First-principles data

| formula | space group | system | theory | polarization-dependent absorption edge shift including spin-orbit effects [eV] | α at 589 nm with spin–orbit interaction [per μm] | maximum theoretical photovoltaic efficiency of a 500 nm thick absorber layer including spin-orbit coupling [%] | IPA optical dielectric constant including spin-orbit interaction |
|---|---|---|---|---|---|---|---|
| Pb8Ti15TcO39N | Cm | gap: HSE06, wavelength: 589, thickness: 500 | r2SCAN with spin-orbit coupling, by independent particles and with the shift to HSE06's gap | 0.76 | 0 | 10.8 | 4.82 |